Q: What does B3LYP-D4/C-PCM with no outer waters give for [Fe(H2O)6]2+ (solvent: water) (octahedral, quintet)?
A: The shortest bond distance between iron and an aqua ligand is 2.141 Å and the longest Fe–OH2 bond length is 2.157 Å.